Calculated properties

| Formula | Space group | System | Theory | Remark | Result |
|---|---|---|---|---|---|
| Al3 Ir2 La2 | C2/m, no. 12 | 193Ir Mössbauer spectroscopy | r²SCAN | - | quadrupole splitting ΔE_Q of Ir 3.95 mm/s; V_zz at the Ir nucleus 25.0 ×10²¹ V/m²; asymmetry parameter of the electric field gradient at Ir 0.40 |
| O12 Sc4 Ti3 | P1, no. 1 | - | r²SCAN | - | root mean square displacement (RMSD) of Sc along the crystallographic a axis at 298 K 0.070 angstrom; rms displacement u_rms of Sc along [010] at T = 298 K 0.067 angstrom; root-mean-square displacement of scandium along the c axis at 298 K 0.068 angstrom; root mean square displacement (RMSD) of Ti along the crystallographic a axis at 298 K 0.066 angstrom; rms displacement u_rms of Ti along [010] at T = 298 K 0.073 angstrom; root-mean-square displacement of titanium along the c axis at 298 K 0.066 angstrom |
| Bi1 Eu2 Rb2 Sb1 | P4mm, no. 99 | - | r2SCAN+U | - | θ_CW -14 K |
| Co1 Pt1 | Pmma, no. 51 | - | r²SCAN | - | V_zz at the Co nucleus 0.23 ×10²¹ V/m²; asymmetry parameter of the electric field gradient at Co 0.57; absolute value of the nuclear quadrupole coupling constant of cobalt 2.38 MHz; highest zero-field quadrupole resonance frequency of the Co nuclei 0.492 MHz; V_zz at the Pt nucleus -4.12 ×10²¹ V/m²; asymmetry parameter of the electric field gradient at Pt 0.94 |
| Ir1 Mo1 V6 | Amm2, no. 38 | - | r²SCAN | - | absolute value of the nuclear quadrupole coupling constant of iridium 38.0 MHz; highest zero-field quadrupole resonance frequency of the Ir nuclei 20.3 MHz |
| MoTeO6 | R-3 | Mo on Te's site, in equilibrium with the phases into which the crystal would decompose | r2SCAN with HSE06 band edges | - | formation energy at the VBM for charge state 0 -0.08 eV |
| ordered Cu₂Cd₀.₅Zn₀.₅SnS₄ | P4̄2m, no. 111 | - | GW (G0W0@r2SCAN) | - | calculated E_g^SOC 0.89 eV |
| Bi1 Ca2 F1 | P2₁/c, no. 14 | bismuth-on-fluorine antisite defect | HSE | - | (2+/+) CTL above the VBM 0.12 eV; (2+/+) CTL below the CBM 1.44 eV; (+/0) CTL above the VBM 0.25 eV; (+/0) CTL below the CBM 1.31 eV; (0/−) CTL above the VBM 1.32 eV; (0/−) CTL below the CBM 0.24 eV |
| VFe4Ir | C2/m | - | r²SCAN | - | absolute value of the nuclear quadrupole coupling constant of iridium 75.0 MHz; highest zero-field quadrupole resonance frequency of the Ir nuclei 41.6 MHz |
| Ir1 O6 Rh1 Sr2 | C2/m, no. 12 | - | r²SCAN | - | Fermi-level density of states g(E_F) in the presence of SOC 0.25 per eV per atom |
| Ba1 S8 V6 | R3̄, no. 148 | - | r2SCAN + spin-orbit coupling | - | magnetocrystalline anisotropy K 0.0081 MJ/m³; magneto-crystalline anisotropy energy E_MCA 0.0024 meV per magnetic atom |
| Au3 Mg1 Zn3 | R3̄, no. 148 | - | r²SCAN | - | V_zz at the Au nucleus 17.4 ×10²¹ V/m²; asymmetry parameter of the electric field gradient at Au 0.38 |
| Ca1 Cu1 S2 Se1 Y1 | Cmcm, no. 63 | - | HSE06 + spin-orbit coupling | - | intrinsic carrier density at 900 K 3.2e+14 cm^-3 |
| Bi2 Ca1 Hf1 O6 | R3, no. 146 | substitutional tin on the bismuth site, Wyckoff position 3a at (0, 0, 0.71), chemical potentials most favourable to the defect | r2SCAN with HSE06 band edges | - | formation energy at the VBM for charge state +1 -0.77 eV |
| Bi1 S6 Sb3 | P2₁/m, no. 11 | conduction-band electrons | HSE06 + spin-orbit coupling | - | thermopower at 600 K for a doping level of 1e+21 cm⁻³ -41 μV K⁻¹ |
| Lu1 O2 Rb1 | R3̄m, no. 166 | substitutional chlorine on the oxygen site, defect formation energy minimized over growth conditions | r2SCAN with HSE06 band edges | further charges may be stable | defect formation energy E^f for a mid-gap Fermi level 1.87 eV |
| Ag1 Ba1 Bi1 Se3 | P2₁/m, no. 11 | - | r2SCAN + spin-orbit coupling | The undoped crystal's own electrons and holes change the coefficient by 10 μV/K or more up to 10¹⁸ per cm³ at 600 K and up to 10¹⁹ at 900 K, and the second set's often at heavier doping and lower temperature too. Those values, of which some even have their sign reversed, hang on the gap, and on giving electrons and holes the same relaxation time. r2SCAN usually makes a gap too narrow. HSE06 gives these bands a gap of 1.00 eV | thermoelectric power of the undoped crystal at 300 K -635 μV K⁻¹ |
| As1 Ir1 La4 Te2 | P2/m, no. 10 | - | r2SCAN+rVV10 | - | rigidity modulus 22.1 GPa; tensile modulus 59.3 GPa; ν 0.34; bulk modulus 61.7 GPa; universal anisotropy factor A_U 3.3; Pugh's ratio B/G 2.80 |
| Ca1 O12 P4 V1 | C2/c, no. 15 | at 300 kelvin | r2SCAN+U | - | 100 × τ_4ph⁻¹/τ_total⁻¹ for heat-carrying modes 22; Wigner coherence term as a percentage of total κ_L 23 |
| Ir1 Ni1 Rh6 | P4/mmm, no. 123 | - | r²SCAN | - | absolute value of the nuclear quadrupole coupling constant of iridium 26.8 MHz; highest zero-field quadrupole resonance frequency of the Ir nuclei 13.4 MHz |
| Nb4Co5Sb5 | I-4 | - | GW (G0W0@r2SCAN) | - | calculated energy band gap 1.24 eV |
| Cl3 Fr1 Mn1 O2 | Pcca, no. 54 | - | r2SCAN+U+rVV10 | - | closest O–O contact distance 1.28 angstrom; shortest Mn–O bond length 2.03 angstrom; shortest Mn–Cl bond length 2.28 angstrom; shortest Fr–O bond length 3.36 angstrom |
| P6/mmm NbAu2(10-10) on Pnma PbBr2(001) | - | - | r2SCAN+rVV10 with HSE06 band edges | this method failed a lab check: a barrier's change between two metals on one substrate | Schottky barrier to the conduction band 0.39 eV |
| KAu2F7 | C2/c | - | r²SCAN | - | absolute value of the nuclear quadrupole coupling constant of gold 318 MHz; highest zero-field quadrupole resonance frequency of the Au nuclei 171 MHz |
| Ni1 Rh2 Se4 | C2/m, no. 12 | - | r2SCAN + spin-orbit coupling | - | magnetocrystalline anisotropy K 0.069 MJ/m³; magneto-crystalline anisotropy energy E_MCA 0.056 meV per magnetic atom |
| Ba2IrAuC | P4/mmm | 193Ir Mössbauer spectrum | r²SCAN | - | quadrupole splitting ΔE_Q of Ir -14.44 mm/s; V_zz at the Ir nucleus -93.6 ×10²¹ V/m²; asymmetry parameter of the electric field gradient at Ir 0.00 |
| Au2 Cu1 Hf2 Sc1 Zn3 | Amm2, no. 38 | - | r²SCAN | - | V_zz at the Au nucleus 28.1 ×10²¹ V/m²; asymmetry parameter of the electric field gradient at Au 0.19; absolute value of the nuclear quadrupole coupling constant of gold 371 MHz; highest zero-field quadrupole resonance frequency of the Au nuclei 187 MHz |
| Cl8 Hg2 K2 Pt1 | C2/m, no. 12 | - | r2SCAN+rVV10 | - | absolute value of the nuclear quadrupole coupling constant of mercury 466 MHz; highest zero-field quadrupole resonance frequency of the Hg nuclei 238 MHz |
| Au2 Mg2 Y1 Zn2 | R3̄m, no. 166 | - | r²SCAN | - | V_zz at the Au nucleus 20.6 ×10²¹ V/m²; asymmetry parameter of the electric field gradient at Au 0.00; absolute value of the nuclear quadrupole coupling constant of gold 272 MHz; highest zero-field quadrupole resonance frequency of the Au nuclei 136 MHz |
| FeAl2Si2 | C2/m | - | r²SCAN | - | rigidity modulus 83.9 GPa; tensile modulus 209 GPa; ν 0.25; density 3.96 g/cm3; bulk modulus 137 GPa; universal anisotropy factor A_U 0.25 |
| rhombohedral BiAlO₃ | - | bismuth-on-aluminum antisite defect, defect formation energy minimized over growth conditions | r2SCAN with HSE06 band edges | further charges may be stable | defect formation energy E^f for a mid-gap Fermi level 2.66 eV |
| CuInTe2 | I-42d | interstitial In, in the growth that favours it most | r2SCAN+rVV10 with HSE06 band edges | - | formation energy at the VBM for charge state +3 1.31 eV; formation energy at the VBM for charge state +1 1.71 eV; formation energy at the VBM for charge state 0 2.73 eV |